Cs2PtC2 (space group P-3m1) by r2SCAN => shear modulus 15.5 GPa, Young's modulus 40.9 GPa, Poisson ratio 0.32, density 5.51 g/cm³, hydrostatic bulk modulus 26.8 GPa, universal anisotropy index 16